DFT-r2SCAN run on MgCdH2O2F2 (space group Pm) finished: mass per unit volume = 4.299 g/cm3, avg. NN distance rNN = 1.469 Å, a = 4.740 Å, b = 3.217 Å, c = 5.289 Å, β angle of the conventional unit cell = 90.47 °
DFT-r2SCAN run on VWCuPt (space group Pmmm) finished: mass per unit volume = 14.81 g/cm3, avg. NN distance rNN = 2.616 Å, a = 3.617 Å, b = 3.780 Å, c = 4.046 Å, Cu-site bond length averaged over the 12 nearest neighbours = 2.699 Å
DFT-r2SCAN run on TiCu3In4 (space group P4/mmm) finished: mass per unit volume = 8.323 g/cm3, avg. NN distance rNN = 2.838 Å, a = 4.279 Å, c = 7.603 Å, In-site bond length averaged over the 12 nearest neighbours = 2.917 Å
DFT-r2SCAN run on CMo2 (space group P-3m1) finished: mass per unit volume = 9.037 g/cm3, avg. NN distance rNN = 2.111 Å, a = 3.052 Å, c = 4.644 Å, Mo-site bond length averaged over the 3 nearest neighbours = 2.111 Å; vs lab value: density 9.06 g/cm³ (Mo2C type, hexagonal, x-ray), a = 3.002, c = 4.729 Å (Mo2C type, pseudohexagonal)
DFT-r2SCAN run on Mg2La2Cu2Si3Ge (space group C2) finished: mass per unit volume = 5.245 g/cm3, avg. NN distance rNN = 2.633 Å, a = 6.022 Å, b = 10.67 Å, c = 6.015 Å, β angle of the conventional unit cell = 90.51 °
DFT-r2SCAN run on Sr2LuAgF8 (space group I4/mmm) finished: mass per unit volume = 5.637 g/cm3, avg. NN distance rNN = 2.325 Å, a = 5.711 Å, c = 11.02 Å, Lu-site bond length averaged over the 8 nearest neighbours = 2.262 Å
DFT-r2SCAN run on tungsten digermanide (WGe2) (space group Fddd) finished: mass per unit volume = 12.05 g/cm3, avg. NN distance rNN = 2.656 Å, a = 4.777 Å, b = 8.347 Å, c = 9.100 Å, W-site bond length averaged over the 10 nearest neighbours = 2.729 Å; vs lab value: WGe2 (MoSi2 type, I4/mmm): density 12.1 g/cm³ (X-ray density, Ge-rich limit of homogeneity range, X-ray powder diffraction)
DFT-PBEsol run on Sn6O (space group P-31m) finished: mass per unit volume = 7.344 g/cm3, avg. NN distance rNN = 2.460 Å, a = 5.984 Å, c = 5.311 Å, mean radius of the first coordination shell around the tin site = 2.460 Å
DFT-HSE06 run on Ba5Sb2OS (space group P4/mmm) finished: mass per unit volume = 4.947 g/cm3, avg. NN distance rNN = 3.059 Å, a = 5.156 Å, c = 12.35 Å, S-site bond length averaged over the 2 nearest neighbours = 3.013 Å
DFT-HSE06 run on HfV2O4 (space group Imma) finished: mass per unit volume = 7.854 g/cm3, avg. NN distance rNN = 2.088 Å, a = 6.603 Å, b = 6.607 Å, c = 6.675 Å, Hf-site bond length averaged over the 4 nearest neighbours = 2.077 Å
DFT-r2SCAN run on Zr2Sn (space group I4/mcm) finished: mass per unit volume = 7.276 g/cm3, avg. NN distance rNN = 2.913 Å, a = 6.931 Å, c = 5.723 Å, Sn-site bond length averaged over the 10 nearest neighbours = 2.974 Å
DFT-PBEsol run on gadolinium niobate (GdNbO4) (space group P2/c) finished: mass per unit volume = 7.029 g/cm3, avg. NN distance rNN = 1.973 Å, a = 5.136 Å, b = 5.456 Å, c = 5.329 Å, β angle of the conventional unit cell = 96.35 °
DFT-r2SCAN run on HgBe7S5Se3 (space group P3m1) finished: mass per unit volume = 4.115 g/cm3, avg. NN distance rNN = 2.161 Å, a = 3.587 Å, c = 23.93 Å, Hg-site bond length averaged over the 4 nearest neighbours = 2.497 Å
DFT-HSE06 run on Cs4AuCl3 (space group Pm-3m) finished: mass per unit volume = 3.823 g/cm3, avg. NN distance rNN = 3.566 Å, a = 7.131 Å, mean interatomic distance between cesium and its 6 nearest neighbouring atoms = 3.566 Å
DFT-HSE06 run on Ca2HgO3 (space group R-3m) (remark: doubtful: two programs disagree under PBEsol) finished: mass per unit volume = 5.645 g/cm3
DFT-PBEsol run on Au2CaSiSe2Te2 (space group C2) finished: mass per unit volume = 7.050 g/cm3, avg. NN distance rNN = 2.515 Å, a = 10.83 Å, b = 6.716 Å, c = 7.001 Å, β angle of the conventional unit cell = 125.9 °